| formula | symmetry | case | functional | remark | result |
|---|---|---|---|---|---|
| WSeTe | - | two-dimensional crystal, +1.2% biaxial strain in its plane | r2SCAN+rVV10 | - | ionization energy 5.08 eV |
| Cd3ZnTe2Se2 | Amm2 | - | r²SCAN | - | longest Cd–X distance (X = first-shell neighbor) 2.811 Å |
| Sn2V4C3Ge3 | P3m1 | - | rev-vdW-DF2 | - | volume per atom 16.7 Å³ per atom |
| BiTe | R-3m | - | r2SCAN+D4 | doubtful | average electron speed at the Fermi level 11.30 10⁵ m/s |